Calculated properties

compound	symmetry	system	theory	result
Nb3VAs4Te4	C2	at 2 GPa	SevenNet-l3i5 (machine-learned potential)	cell volume per atom 20.4 Å³/atom
SrB2S4	R-3	biaxial ε∥ = +1%, (0001) plane	HSE	calculated electronic band gap 4.03 eV